Task: estimate the r²SCAN+rVV10 result for vacancy-compensated Sc-doped Pca2₁ Hf0.75Zr0.25O2, Sc on 6.25% of cation sites and vacancies on 1.56% of O sites (unstressed, disorder represented by a single Hf23Zr7Sc2O63 quasirandom cell).
Answer: mean bond length of Sc 2.136 Å